Simulation summary

[mBJ] ZnAg2SiS4 (Fmm2): onset of the high-absorption region (α ≥ 10/μm) = 3.924 eV, reflectance R at λ = 589 nm = 16.25 %, real refractive index (589 nm) = 2.350, absorption index k at 589 nm = 0.000, real refractive index (193 nm) = 2.274, absorption index k at 193 nm = 1.280